First-principles data

## VHg (space group P21/m)
r2SCAN results
average volume per atom: 18.0 Å³ per atom

## Ti₂Pt₆B (space group Fm3̄m)
r2SCAN results
average volume per atom: 14.7 Å³ per atom

## Sr₂CoN₂O₈ (space group C2/m), pressure: 8 GPa
PBEsol results
average volume per atom: 11.6 Å³ per atom

## InAlPAs (space group Pmm2)
PET-OMat-S (machine-learned potential) results
average volume per atom: 24.8 Å³ per atom

## TiNbRh₆In₄ (space group Fmmm)
r2SCAN results
average volume per atom: 16.3 Å³ per atom

## beta-oxygen (O)
SCAN+rVV10 results
average volume per atom: 15.6 Å³ per atom

## ordered Ta₀.₂Nb₀.₈Mo (space group P4/mmm)
LDA results
average volume per atom: 16.1 Å³ per atom

## Ta₅CN₄ (space group R3̄m)
HSE06 results
average volume per atom: 10.7 Å³ per atom

## Cs₂GeClBr₃ (space group Immm), -1% equibiaxial strain in (001)
PET-OMAD-S (machine-learned potential) results
average volume per atom: 35.5 Å³ per atom

## YCuGa (space group C2/m)
r2SCAN+rVV10 results
average volume per atom: 18.6 Å³ per atom

## ordered RuAl₁.₅Ga₀.₅ (space group C2)
PET-OMat-S (machine-learned potential) results
average volume per atom: 14.1 Å³ per atom

## Sr₂SnO₄ (space group P4₂/ncm), -0.5% [001] uniaxial strain
PBEsol results
average volume per atom: 14.8 Å³ per atom

## WFe₂Pt (space group I4̄m2)
r2SCAN results
remark: doubtful
average volume per atom: 13.5 Å³ per atom

## Zr4Rh4SbAs3 (space group P-43m), -0.75% uniaxial strain along [001]
r2SCAN results
average volume per atom: 19.2 Å³ per atom

## Ba₂YAgO₄ (space group P4/mmm), pressure: 5 GPa
rSCAN results
average volume per atom: 19.0 Å³ per atom

## CsGeTaS₅ (space group P1̄), pressure: 2 GPa
PET-OMat-S (machine-learned potential) results
average volume per atom: 25.5 Å³ per atom